First-principles data

1. KLuYSbO6 (space group C2): r2SCAN bulk modulus B$_0$ 59 GPa
2. WTa$_2$MgDy$_2$N$_6$ (space group No. 63): HSE06 (remark: 4f levels left out) theoretical smallest direct band-gap energy E$_g$,dir 1.05 eV
3. Ta$_8$Ag$_7$NaO$_{24}$ (space group No. 146): at 0 K, r2SCAN largest linear electro-optic coefficient at constant strain 0.64 pm/V, largest clamped electro-optic figure of merit n³r/ε with ε along the field 0.55 pm/V, constant-strain EO figure of merit n³r in the most favorable direction 5.5 pm/V
4. Cu$_3$AsO$_3$ (space group No. 220): r2SCAN+U volume per atom 15.4 Å³ per atom
5. Be3Si2O7 (space group R32): r2SCAN shear modulus μ 67 GPa, Young's modulus 164 GPa
6. Re$_2$WV$_5$Th$_3$Lu$_5$B$_{32}$ (space group No. 6): r2SCAN ΔH$_f$ -0.71 eV per atom
7. PdAl2O4 (space group I-42d): r2SCAN bulk modulus B$_0$ 127 GPa
8. glaserite-type Mo$_2$NaK$_3$O$_8$ (space group No. 164): HSE06 theoretical smallest direct band-gap energy E$_g$,dir 6.06 eV